Computed values

r2SCAN predicts that Ir$_2$Mo(001) [I4$_1$/amd, tetragonal] (11.5 Å film) has a DOS near E$_F$ (about ±0.2 eV) of 0.795 states/eV per atom. vdW-DF2 gives CuPdLa$_2$(010) [Amm2, orthorhombic] (3.9 Å film) a DOS near E$_F$ (about ±0.2 eV) of 1.387 states/eV per atom. BEEF-vdW gives IrFe$_2$ [C2/m, monoclinic] a DOS near E$_F$ (about ±0.2 eV) of 0.955 states/eV per atom, a spin polarization around the Fermi energy of -8.42 % and a maximum atom-resolved spin moment of 2.701 μB. r2SCAN+rVV10 predicts that a 2D slab of W$_2$Se$_3$Te [Pm, monoclinic] (2 layers) has a DOS near E$_F$ (about ±0.2 eV) of 0.120 states/eV per atom. r2SCAN predicts that PtLaMg$_2$(010) [Cmcm, orthorhombic] (15.5 Å film) has a DOS near E$_F$ (about ±0.2 eV) of 0.593 states/eV per atom. PBEsol predicts that AlNiPt$_2$Co$_2$(110) [P4mm, tetragonal] (3.8 Å film) has a DOS near E$_F$ (about ±0.2 eV) of 1.331 states/eV per atom and a maximum atom-resolved spin moment of 2.025 μB. HSE06 gives Cu$_2$NiSr(10$\bar{1}$0) [R$\bar{3}$m, rhombohedral] (5.9 Å film) (remark: doubtful) a DOS near E$_F$ (about ±0.2 eV) of 0.398 states/eV per atom. r2SCAN predicts that a sheet of CaC12 [P6/mmm] (3 layers) has a DOS near E$_F$ (about ±0.2 eV) of 0.183 states/eV per atom. BLYP predicts that Al$_2$NiNb(110) [P4/mmm, tetragonal] (10.1 Å film) has a DOS near E$_F$ (about ±0.2 eV) of 0.469 states/eV per atom. HSE06 predicts that Zn$_3$Au$_3$Ti(0001) [R$\bar{3}$, rhombohedral] (12.0 Å film) has a DOS near E$_F$ (about ±0.2 eV) of 0.240 states/eV per atom, a spin polarization around the Fermi energy of 0.02 % and a maximum atom-resolved spin moment of 0.958 μB. PBEsol predicts that a (100) surface slab of AgLaAsF (about 8 Å thick (on the ordered crystal's own axes), with H for the outermost F) has a DOS near E$_F$ (about ±0.2 eV) of 0.255 states/eV per atom. r2SCAN predicts that RhIr$_2$Fe(110) [Pmm2, orthorhombic] (6.5 Å film) (remark: not the ground state) has a DOS near E$_F$ (about ±0.2 eV) of 1.032 states/eV per atom, a spin polarization around the Fermi energy of -0.46 % and a maximum atom-resolved spin moment of 3.161 μB. HSE06 gives Sc$_3$Y$_2$(110) [I4/mmm, tetragonal] (7.1 Å film) a DOS near E$_F$ (about ±0.2 eV) of 1.546 states/eV per atom. r2SCAN+D3(BJ) gives a sheet of Hf2TaSe3Te3 [Cm] (2 layers) a DOS near E$_F$ (about ±0.2 eV) of 0.361 states/eV per atom. r2SCAN+SOC gives Ru$_5$Ti$_4$Si(101) [P4/mmm, tetragonal] (11.9 Å film) a DOS near E$_F$ (about ±0.2 eV) of 0.379 states/eV per atom. r2SCAN predicts that a (001) surface slab of Ti$_5$O$_2$ (about 8 Å thick) has a DOS near E$_F$ (about ±0.2 eV) of 0.788 states/eV per atom. optB86b-vdW predicts that SnAu$_2$Mg [Fm$\bar{3}$m, cubic] has a DOS near E$_F$ (about ±0.2 eV) of 0.287 states/eV per atom and a ⟨v$_F$⟩ of 11.30 10⁵ m/s. SOGGA predicts that a (001) surface slab of PdTiP (about 11 Å thick (on the ordered crystal's own axes), with V for the outermost Ti) has a DOS near E$_F$ (about ±0.2 eV) of 0.818 states/eV per atom, a spin polarization around the Fermi energy of 2.43 % and a maximum atom-resolved spin moment of 1.706 μB. r2SCAN gives Au$_4$Pd$_3$Sc$_2$(001) [C2/m, monoclinic] (8.0 Å film) a DOS near E$_F$ (about ±0.2 eV) of 0.391 states/eV per atom. rev-vdW-DF2 predicts that CeCu2Si2 [I4/mmm] has a DOS near E$_F$ (about ±0.2 eV) of 1.647 states/eV per atom. SG4 predicts that the (0001) surface of Sr3IrN3 [P63/m] (10.5 Å film) has a DOS near E$_F$ (about ±0.2 eV) of 0.819 states/eV per atom. HISS gives Sn$_2$Pd$_4$Mg(0001) [R$\bar{3}$m, rhombohedral] (21.7 Å film) a DOS near E$_F$ (about ±0.2 eV) of 0.342 states/eV per atom. vdW-DF2 predicts that the (11-20) surface of YNi2CuGa4 [R-3m] (10.1 Å film) has a DOS near E$_F$ (about ±0.2 eV) of 0.467 states/eV per atom. BEEF-vdW gives the (110) surface of TiV2 [I4/mmm] (6.4 Å film) a DOS near E$_F$ (about ±0.2 eV) of 1.826 states/eV per atom. r2SCAN gives YMg$_2$Sr(110) [P4/mmm, tetragonal] (8.4 Å film) a DOS near E$_F$ (about ±0.2 eV) of 1.353 states/eV per atom. vdW-DF2 predicts that a (10$\bar{1}$0) surface slab of Sc$_2$MgB$_6$ (about 14 Å thick ({11-20} on the underlying hexagonal axes), with Zr for the outermost Sc) has a DOS near E$_F$ (about ±0.2 eV) of 0.299 states/eV per atom. r2SCAN gives a (100) surface slab of Ti$_2$HfO (about 9 Å thick (on the ordered crystal's own axes)) a DOS near E$_F$ (about ±0.2 eV) of 0.737 states/eV per atom. HSE06 predicts that a (100) film of BaPdGe3 (about 9 Å thick) (remark: doubtful) has a DOS near E$_F$ (about ±0.2 eV) of 0.314 states/eV per atom. PBEsol+SOC gives the (11-20) surface of UPt [R-3m] (7.1 Å film) a DOS near E$_F$ (about ±0.2 eV) of 2.497 states/eV per atom, a maximum atom-resolved spin moment of 1.597 μB and a maximum absolute site-resolved orbital moment m$_{orb}$ of 1.284 μB. r2SCAN+SOC gives Zn$_5$Ir$_4$(110) [I4/mmm, tetragonal] (22.5 Å film) a DOS near E$_F$ (about ±0.2 eV) of 0.654 states/eV per atom. BEEF-vdW predicts that Ga$_2$MoNb$_2$(101) [P4/mbm, tetragonal] (10.9 Å film) has a DOS near E$_F$ (about ±0.2 eV) of 0.611 states/eV per atom. r2SCAN predicts that NiPt$_2$Si$_4$(10$\bar{1}$1) [R$\bar{3}$m, rhombohedral] (9.7 Å film) has a DOS near E$_F$ (about ±0.2 eV) of 0.374 states/eV per atom.